DFT results

- melt-quenched amorphous InGaZnO4 (quench rate 270 K/ps), O atom (bonded to 2 Ga and 1 Zn; 3.98 Å from the defect) at an O vacancy holding two H (charge +2; as one H on metal and a hydroxyl; the missing O was bonded to 2 In, 1 Ga and 1 Zn; nearest metals Ga at 1.7 Å, Zn at 2.2 Å, In at 2.3 Å, In at 2.3 Å and In at 3.7 Å): LAK on r2SCAN geometries (remark: such values missed their lab check; a learned potential made the glass) ¹⁷O NMR quadrupolar coupling parameter C_Q 5.40 MHz
- amorphous SiO2 of low density, one CO2 molecule, at one cell's bottleneck, in a ring of 9 Si and 9 O atoms, centred 2.34 Å from the nearest atom of the undisturbed glass, closest contact C to O 2.56 Å: r2SCAN+rVV10 (remark: the glass is a bond-switching model) jump distance 3.9 Å, maximum net host-atom displacement Δr_max for the jump 0.4 Å, single-jump E_a from the less stable side (coarser settings) 0.10 eV, ΔE‡ for that one hop from the deeper to the shallower site (coarser settings) 0.74 eV